Compound  Symmetry  Theory  Occupied Br 4p band centre relative to the VBM [eV]
orthorhombic Ag2ThBr6  Pnnm  r²SCAN+rVV10  -2.41